bare Ru(0001), reaction Hf(NMe2)4 → Hf(NMe2)3* + NMe2* (Hf(NMe2)4 = tetrakis(dimethylamido)hafnium) at a full inhibitor layer of methanesulfonic acid (bound by MeSO3H → CH3SO3* + ½ H2; 5.7 per nm²), less one molecule per cell,, 1.57 nm² cell; rev-vdW-DF2//r2SCAN+rVV10 (remark: not checked against measurements; from a constrained structure, not a true saddle); transition-state energy referenced to the reactants at infinite separation 3.82 eV; activation barrier relative to the adsorbed state 4.96 eV; transition-state destabilization by the inhibitor (positive if raised), inhibited minus uninhibited surface at their respective best sites 6.38 eV
NH2/NH-terminated amorphous Si3N4 (4.3 NH2/nm², 4.3 NH/nm²), reaction [C2H3O2]* + MoO2(acac)2 → acac* + [C2H3O2]MoO2(acac) (MoO2(acac)2 = bis(acetylacetonato)dioxomolybdenum) at a full inhibitor layer of acetic acid (bound by AcOH + NH2* → C2H3O2* + NH3; 4.3 per nm²), cell footprint 1.16 nm²; r2SCAN+rVV10 (remark: not checked against measurements; a higher saddle may lie on the way; from a constrained structure, not a true saddle; its edge-sharing tetrahedra may be unusually reactive; one patch of a glass that a learned potential made; the slab has a lower form); transition-state energy referenced to the reactants at infinite separation 2.00 eV; activation barrier relative to the adsorbed state 3.04 eV
amorphous SiO2 with 4.1 OH per nm², reaction O-[C3H9Si]* + Ta(NMe2)5 → O-Ta(NMe2)4* + [C3H9Si]NMe2 (Ta(NMe2)5 = pentakis(dimethylamido)tantalum) at a full inhibitor layer of (dimethylamino)trimethylsilane (bound by SiMe3(NMe2) + H* → SiC3H9* + C2H7N; 2.8 per nm²), 1.45 nm² cell; rev-vdW-DF2//r2SCAN+rVV10 (remark: not checked against measurements; from a constrained structure, not a true saddle; one patch of a glass that a learned potential made; the slab has a lower form); transition-state energy referenced to the reactants at infinite separation 3.07 eV; activation barrier relative to the adsorbed state 3.66 eV
amorphous hydrogenated silicon-rich nitride (SiN:H) with 13 atomic percent hydrogen (simulation cell Si52N56H16), reaction Si-H + H2O → Si-OH + H2 of one molecule with one Si-H bond, at one 1.49 Å bond picked for a low transition state and for a low product, with the attacked Si bonded to 2 H and 2 N, and the leaving H to 1 Si; r2SCAN+rVV10 (remark: barely checked against measurements; the glass is a bond-switching model; probably about 0.2 eV too low, to judge by coupled cluster on molecules); ΔE‡ (relative to the separated gas molecule and glass) 0.88 eV; ΔE‡ relative to the molecule's lowest minimum beside the bond 1.40 eV